Simulation summary

Crystal, Space group, lab value, Method, Remark, Result
InSe, "I4/mcm, no. 140", InSe (layered): smallest direct gap = 1.42 eV (optical), HSE06 hybrid DFT, -, calculated Eg (direct) 0.40 eV
CsRbCu2Se2, P21/m, -, HSE06 hybrid DFT, -, calculated Eg (direct) 2.52 eV
zircon-type ScAsO4, -, -, r2SCAN meta-GGA, -, net magnetization 0.00 Bohr magnetons per atom
AlZnNi2, "Fm-3m, no. 225", -, r2SCAN meta-GGA, -, net magnetization 0.00 Bohr magnetons per atom
ZnSrGe2O6, "C2/m, no. 12", -, HSE06 hybrid DFT, -, mean atomic volume 13.0 Å3/atom
Mg5Na4Se5Cl4, "Pmmn, no. 59", -, r2SCAN meta-GGA, without LO-TO splitting, highest Γ-point phonon frequency 309 cm-1
ReTi2C3, "P63/mmc, no. 194", -, r2SCAN meta-GGA, -, formation enthalpy -0.58 eV atom⁻¹
YbNiC2, Amm2, -, r2SCAN meta-GGA, the magnetic order is undecided, net magnetization 0.09 Bohr magnetons per atom